Computed values

| formula | space group | case | method | remark | 589 nm extinction coefficient |
|---|---|---|---|---|---|
| CdLi4N2 | No. 12 | under biaxial strain of +1.2% in the (0001) plane | PBE0-1/3 | doubtful | 0.000 |